Al in bcc Mo (at the Σ7 (321)[-111] STGB), substitutional at Mo site, 1.08 solute atoms/nm² / LAK + Landauer transport (remark: the same calculation in r2SCAN missed its lab check on pure metals' clean boundaries; may not be converged) / specific resistance added to the clean boundary's 0.115 fΩ m² / specific resistance 0.917 fΩ m² / mean electron reflection probability 51.2 % / Landauer conductance per area 0.5587 ×10¹⁵ S/m²
Zn at the Σ3(111)[1-10] symmetric tilt CTB of fcc Cu, substitutional at Cu site, 6.02 solute atoms/nm² / LAK + Landauer transport (remark: the same calculation in r2SCAN missed its lab check on pure metals' clean boundaries; the solute hardly binds there; the solute's site lies off the boundary plane; may not be converged) / specific resistance added to the clean boundary's 0.0219 fΩ m² / specific resistance 0.0476 fΩ m² / mean electron reflection probability 5.04 % / Landauer conductance per area 1.059 ×10¹⁵ S/m²
interstitial C at the asymmetric 22° grain boundary (10 -9 -1 7)/(5 -11 6 7) in hcp Ru, site ranked 9 of 101 from the most stable by a learned potential, 0.84 solute atoms per nm² / r2SCAN + Landauer transport (remark: this method missed its lab check on pure metals' clean boundaries; it moved off that site as it relaxed) / specific resistance added to the clean boundary's 0 fΩ m² / specific resistance 0.662 fΩ m² / mean electron reflection probability (incident from the (10 -9 -1 7) grain) 50.7 % / mean electron reflection probability (incident from the (5 -11 6 7) grain) 51.8 % / Landauer conductance per area 0.7745 ×10¹⁵ S/m²